Computed values

PET-MAD-S 1.6 (machine-learned potential) run on Ba10CaLa (#139) finished: Voigt–Reuss–Hill shear modulus = 5.10 GPa, E_Hill = 13.05 GPa, largest normal-mode wavenumber at the simulation cell's Brillouin-zone center = 110.2 1/cm, Poisson's ratio (Voigt–Reuss–Hill average) = 0.278, aggregate compressional wave velocity VP = 2.115 km s⁻¹, shear sound speed (polycrystalline) = 1.172 km s⁻¹
DFT-PBEsol run on Co2FeNNi (#123) finished: c13 = 121.2 GPa, c33 = 425.8 GPa, c44 = 81.42 GPa, largest local magnetic moment (spin contribution) = 2.283 μ_B, Poisson's ratio (Voigt–Reuss–Hill average) = 0.296, aggregate compressional wave velocity VP = 6.843 km s⁻¹